monoclinic Cs2Tl2SnBr6 [C2/m] / r²SCAN+rVV10 / field gradient Vzz (Sn): -0.64 ×10²¹ V/m² / field gradient's asymmetry (Sn): 0.02
monoclinic Sr3Ni2Zn4 [C2/m] / r2SCAN / bulk modulus: 43 GPa